First-principles data

monoclinic Co$_3$PtPd$_2$ (C2/m) | DFT (r2SCAN) | average DOS within approximately ±0.2 eV of the Fermi level 0.878 states/eV per atom | spin polarisation of the electronic states near the Fermi level -71.44 % | largest local spin magnetic moment μ$_{spin}$ 2.132 Bohr magnetons
monoclinic Ca$_2$RuCuZn$_6$ (C2/m) | PET-OMat-S (machine-learned potential) | E$_f$ -0.12 eV atom⁻¹
orthorhombic Y$_2$GeSb (001) (Cmcm), 4.1 Å thick film | SG4 | valence band maximum below the vacuum level 3.31 eV
monoclinic LiH$_3$O$_2$ (C2/m), neutral hydrogen vacancy (site 1 of 2), 48-atom supercell | rVV10 | net spin magnetic moment per cell 1 Bohr magnetons
tetragonal B$_3$As$_2$Sb (I-4m2) | DD-r2SCANH | calculated largest spacing between adjacent energy levels near the Fermi level 1.444 eV | calculated gap between the highest occupied and lowest unoccupied levels 1.444 eV
monoclinic W$_3$VS$_7$Se (Pm), neutral sulfur vacancy (site 1 of 7), 24-atom supercell | HSE06+D3(BJ) | average DOS within approximately ±0.4 eV of the Fermi level 0.086 states/eV per atom | spin polarisation of the electronic states near the Fermi level -51.13 % | net spin magnetic moment per cell 1.98 Bohr magnetons | largest local spin magnetic moment μ$_{spin}$ 1.213 Bohr magnetons
orthorhombic ordered Mg$_{0.6}$Zn$_{0.4}$ (100) (Immm), 4.4 Å thick film | r2SCAN+D3(BJ) | surface formation energy 1.03 J m-2
FeCoPtNi (I-4m2) | DFT (r2SCAN) | average DOS within approximately ±0.2 eV of the Fermi level 0.603 states/eV per atom | Fermi-surface average of v$_F$ 3.984 10⁵ m/s | spin polarisation of the electronic states near the Fermi level -54.52 % | largest local spin magnetic moment μ$_{spin}$ 3.155 Bohr magnetons
ZrCu5 (P6/mmm), neutral Cu vacancy (8-fold site), 36-atom cell | WC | average DOS within approximately ±0.4 eV of the Fermi level 0.651 states/eV per atom
rhombohedral AgInSe$_2$ (R-3m), platinum atom occupying a silver lattice site, 1 of 7 replaced | PET-OMat-S (machine-learned potential) | substitution energy E$_{sub}$ 0.40 eV
YPtAg2 (I4/mmm) | DFT (r2SCAN) | average DOS within approximately ±0.4 eV of the Fermi level 0.290 states/eV per atom
monoclinic Cr$_2$Ta$_2$C$_3$ (C2/m) | hybrid DFT (HSE06) | calculated E$_g$ 0.00 eV
monoclinic FeCoSb$_4$ (P2/m), neutral antisite cobalt on the iron sublattice, 24-atom supercell | DFT (PBEsol) | average DOS within approximately ±0.4 eV of the Fermi level 0.459 states/eV per atom | spin polarisation of the electronic states near the Fermi level -9.84 % | net spin magnetic moment per cell 1.81 Bohr magnetons | largest local spin magnetic moment μ$_{spin}$ 0.740 Bohr magnetons
orthorhombic CuAg$_3$TiTe$_4$ (I222) | SCAN (remark: doubtful: it includes the strain energy of another functional's geometry) | energy relative to the composition-weighted average of Cu$_4$TiTe$_4$ and Ag$_4$TiTe$_4$ in their I-42m forms -11.78 meV per atom
hexagonal NaLiCO$_3$ (P-62m), nitrogen atom occupying an oxygen lattice site (5-fold site), 1 of 18 replaced | r2SCAN+D4 (remark: doubtful) | calculated largest spacing between adjacent energy levels near the Fermi level 2.866 eV
triclinic C$_7$NH$_3$Se (P1) | r2SCAN+D3(BJ) (remark: doubtful) | effective mass of electrons 0.45 m₀
tetragonal BiOCl (P4/nmm), sheet, 2 layers | rev-vdW-DF2 | valence band maximum below the vacuum level 7.65 eV
monoclinic Ge$_2$SiC (Pm), neutral carbon interstitial, 24-atom supercell, elemental reference states | r2SCAN+D3(BJ)+SOC (remark: doubtful: it includes the strain energy of another functional's geometry) | ΔE$_f$ 2.52 eV
tetragonal BaCrNiAs$_2$ (I-4m2), neutral barium vacancy, 25-atom supercell | TASK (remark: doubtful) | average DOS within approximately ±0.4 eV of the Fermi level 0.321 states/eV per atom | spin polarisation of the electronic states near the Fermi level 80.18 % | net spin magnetic moment per cell 7.998 Bohr magnetons | largest local spin magnetic moment μ$_{spin}$ 3.100 Bohr magnetons
SrIn5 (P6/mmm), neutral Sr vacancy, 36-atom cell, Sr-rich | BEEF-vdW (remark: doubtful: it includes the strain energy of another functional's geometry) | ΔE$_f$ 1.54 eV
Rh$_2$Pd$_3$, film with its surfaces parallel to the (0001) planes, thickness ≈ 11 Å, indexed as {111} in the underlying cubic cell, Ru substituted for the outermost Rh | PBEsol+SOC | work function φ 5.40 eV
orthorhombic Au$_2$Sn$_2$Sb (Cmc2$_1$) | OFR2 | average DOS within approximately ±0.4 eV of the Fermi level 0.404 states/eV per atom
monoclinic MgPb$_3$S$_3$Se (010) (Cm), 8.2 Å thick film | DFT (LDA) | calculated minimum vertical band gap 1.567 eV
TiZnBi, film with its surfaces parallel to the (001) planes, thickness ≈ 14 Å, indexed as {001} in the underlying tetragonal cell, As substituted for the outermost Bi | hybrid DFT (HSE06) | work function φ 3.81 eV
RbK2SnSb3(0 1 0) surface (Cm), 4.3 Å film | DFT (PBEsol) | E$_{vac}$ − E$_{CBM}$ 2.87 eV
SnBiSbTe$_4$, neutral antisite tin on the antimony sublattice in a sheet, 28-atom supercell | hybrid DFT (HSE06) (remark: doubtful: the k-mesh, or the interpolation on it, may be too coarse) | calculated gap between the highest occupied and lowest unoccupied levels 0.042 eV
rhombohedral YFeGe$_2$ (R-3m) | DFT (r2SCAN) (remark: not the ground state) | average DOS within approximately ±0.2 eV of the Fermi level 0.465 states/eV per atom | Fermi-surface average of v$_F$ 4.445 10⁵ m/s | spin polarisation of the electronic states near the Fermi level -42.06 % | largest local spin magnetic moment μ$_{spin}$ 2.272 Bohr magnetons
LaY3S6 (P21/m) | DFT (LDA) | calculated E$_g$ 0.93 eV
LaAgZn2 (Pnma), (001) surface, 15.3 Å film | DFT (r2SCAN) | work function φ 2.80 eV
UNi2As2 (P4/nmm), (100) surface, 8.3 Å film | BEEF-vdW | calculated E$_g$ 0.00 eV
orthorhombic Cs$_2$MgSn (Cmcm) | BEEF-vdW | Θ$_D$ (elastic) 102.3 K
OsAl (Pm-3m), (110) surface, 8.5 Å film | r2SCAN+rVV10 (remark: doubtful: it includes the strain energy of another functional's geometry) | surface formation energy 2.91 J m-2